| crystal | case | method | remark | closest Hf···Pt contact, Hf of the molecule to Pt of the surface [Å] | closest Cl···Pt contact, Cl of the molecule to Pt of the surface [Å] | maximum Hf-Cl bond elongation upon adsorption [%] | net Bader charge of the adsorbed molecule [e] |
|---|---|---|---|---|---|---|---|
| bare Pt(111) surface | dichlorobis(cyclopentadienyl)hafnium adsorbed, 1.07 nm² cell | r²SCAN+rVV10 | a lower, reacted state exists; its electronic state is in doubt | 2.83 | 2.36 | 12 | 0.27 |